First-principles data

* ZrO2 (space group Pca21), C on O's site, on the 4a site with 3 Zr + 1 O neighbours at a mean 2.23 Å: DFT-r2SCAN d_min(C–O), q = +3 1.38 angstrom, displacement of C from the lattice site in charge state +3 1.58 angstrom
* sinoite (disilicon dinitride oxide), C-on-Si substitution: DFT-r2SCAN d_min(C–O), q = -2 1.43 angstrom, displacement of C from the lattice site in charge state -2 1.03 angstrom
* hexagonal germania, C-on-O substitution: DFT-r2SCAN (remark: this charge state isn't settled) d_min(C–O), q = +4 1.13 angstrom, displacement of C from the lattice site in charge state +4 1.21 angstrom, d_min(C–O), q = +2 1.22 angstrom, displacement of C from the lattice site in charge state +2 0.40 angstrom, d_min(C–O), q = 0 1.21 angstrom, displacement of C from the lattice site in charge state 0 0.36 angstrom
* B-Ta2O5 (space group C2/c), interstitial C: DFT-HSE06 d_min(C–O), q = +4 1.27 angstrom, d_min(C–O), q = 0 1.24 angstrom, d_min(C–O), q = -2 1.48 angstrom